Task: estimate the LDA+SOC result for trigonal SnGe5Se5Te [P3m1] (at a pressure of 0.5 GPa).
Answer: V/N 22.7 Å³ per atom

Task: estimate the PBEsol result for SrS2 [I4/mcm].
Answer: theoretical smallest direct gap 1.821 eV

Task: estimate the r2SCAN result for ZrZnInAl [Pmmm].
Answer: V/N 18.3 Å³ per atom

Q: What does HSEsol give for tetragonal CaPd3B [P4mm]?
A: The lowest zone-center optical phonon frequency (negative if imaginary) is 110.9 1/cm.

Task: estimate the r2SCAN result for cubic K2SnNbO6 [Fm-3m].
Answer: V/N 13.2 Å³ per atom

Task: estimate the PBEsol result for orthorhombic SrGaAlTe2S2 [Pnc2].
Answer: ε∞ (isotropic average) 6.736 and direction-averaged n(0) 2.595

Task: estimate the LDA result for hexagonal Cd2HgS3 [P63mc] (remark: doubtful: it includes the strain energy of another functional's geometry).
Answer: ΔEf -0.53 eV per atom

Task: estimate the PBEsol result for hexagonal ZnCo3Ge2 [P6/mmm].
Answer: C13 102.0 GPa, C33 322.7 GPa, C44 87.40 GPa, maximum site-projected spin moment 0.361 μB, νH 0.292 and polycrystalline longitudinal elastic wave velocity vl 5.879 km/s

Task: estimate the HSE06 result for TiPtAuAg [I-4m2].
Answer: DOS within ~0.2 eV of EF 0.323 states/eV per atom and Fermi-surface average of vF 3.100 10⁵ m/s

Task: estimate the LMBJ result for tetragonal MgCu2HfTe4 [I-42m].
Answer: theoretical smallest direct gap 1.272 eV

Task: estimate the PET-OMAD-S (machine-learned potential) result for CaAg2Se2 [P-3m1].
Answer: V/N 22.2 Å³ per atom

In the lab, MnS (α, Fm-3m) shows an ordered moment of 5 μB (for Mn, 4.2 K).
Q: What does PBEsol give for tetragonal manganese monosulfide (MnS) [I-4m2]?
A: The maximum phonon frequency at Γ (simulation cell) is 323.2 1/cm and the maximum site-projected spin moment is 3.754 μB.

Q: What does mTASK give for monoclinic Rb2Ag2ThS4 [C2/m]?
A: The theoretical smallest direct gap is 2.862 eV.

Task: estimate the r2SCAN+rVV10 result for tetragonal CaPbMo2O8 [I-4].
Answer: ΔEf -2.39 eV per atom

Task: estimate the HSE06 result for tetragonal AgIn2AsS2 [I-4m2] (at a pressure of 2 GPa).
Answer: V/N 25.2 Å³ per atom

Q: What does PBEsol give for tetragonal Hf3NbRh2 [P4/mmm]?
A: The DOS within ~0.2 eV of EF is 0.710 states/eV per atom, the polycrystalline shear modulus in the Voigt-Reuss-Hill approximation is 47.87 GPa, the Young's modulus (Voigt–Reuss–Hill average) is 131.5 GPa, the C11 is 221.2 GPa, the C12 is 193.7 GPa and the C13 is 121.9 GPa.

As measured, AlN (P63mc) has a thermal conductivity of 180 W/(m K) (substrate ceramic), a thermal conductivity of 285 W/(m K) (300 K) and a thermal conductivity of 180 W/(m K) (wurtzite, ceramic).
Q: What does PET-OMat-S+D3(BJ) (machine-learned potential) give for wurtzite aluminum nitride [P63mc]?
A: The average κL at room temperature is 315.2 W/mK, the lattice thermal conductivity perpendicular to the c axis at room temperature is 323.6 W/mK, the lattice contribution to the c-axis thermal conductivity at room temperature is 298.2 W/mK and the isotopically pure lattice thermal conductivity κ_pure at room temperature, averaged over x, y and z is 315.6 W/mK.

Q: What does PBEsol+D3(BJ) give for tetragonal AgAlSnTe4 [I-4]?
A: The V/N is 30.4 Å³ per atom.

Q: What does PET-OMAD-S (machine-learned potential) give for orthorhombic AgPd2Pt5 [Amm2]?
A: The V/N is 15.1 Å³ per atom.

Q: What does r2SCAN give for B2PAs [P-4m2] (+1.5% biaxial strain in the (100) plane)?
A: The lowest zone-center optical phonon frequency (negative if imaginary) is 259.9 1/cm.

Task: estimate the r2SCAN+rVV10 result for trigonal SnSiTe3 [P-31m].
Answer: unit cell dimension a 7.105 Å, unit-cell edge length c 7.188 Å, ρ_calc 5.597 g/cm³, average nearest-neighbour interatomic distance 2.589 Å and avg. distance from Sn to its 6 NNs 3.077 Å

Task: estimate the PET-OMAD-S (machine-learned potential) result for trigonal LaInSi2 [P-3m1] (ε_biax = -4.5% in the (11-20) plane).
Answer: V/N 21.8 Å³ per atom

Task: estimate the optB86b-vdW result for WRuPtNi [Pmmm].
Answer: DOS within ~0.4 eV of EF 0.872 states/eV per atom

Task: estimate the HSE06+D3(BJ) result for monoclinic SnGe5P6 [Cm] (at a pressure of 6 GPa).
Answer: DOS within ~0.4 eV of EF 0.074 states/eV per atom

Q: What does r2SCAN give for CaIn2Te4 [I4/m] (remark: without LO-TO splitting)?
A: The maximum zone-center phonon frequency (no LO-TO splitting) is 192 1/cm.

Q: What does PBEsol give for monoclinic RuAl7 [P2/m]?
A: The lowest zone-center optical phonon frequency (negative if imaginary) is 106.2 1/cm.

Q: What does HSE06 give for monoclinic BaSrSn2S4 [P2/m]?
A: The theoretical band gap is 1.79 eV.

Q: What does HSE06 give for RbNa2Sc3S6 [Cm] (on the lattice of RbNa2Sc3Se6)?
A: The average nearest-neighbour interatomic distance is 2.723 Å and the average distance from the S site to its first coordination shell is 2.754 Å.

Q: What does HSE03 give for tetragonal Mn2IrGe [P4/mmm]?
A: The lowest zone-center optical phonon frequency (negative if imaginary) is 122.1 1/cm.

Task: estimate the PBEsol result for Mg2InN [R-3m].
Answer: bulk modulus K 65 GPa

Task: estimate the CHGNet 0.3.0 (machine-learned potential) result for trigonal NiCu2 [P-3m1].
Answer: V/N 11.4 Å³ per atom

Task: estimate the HSE06 result for Cu2SnS3 [Cc] (+1% uniaxial strain along [001]).
Answer: theoretical band gap 0.54 eV